DFT results

dissociation of adsorbed NH3 into adsorbed NH2 and H on the Rh(111) surface precovered with 1.9 MeCp ligands per nm², 1.57 nm² cell | rev-vdW-DF2 (remark: not checked against measurements) | reaction energy E_rxn, non-interacting separate adsorbates 0.08 eV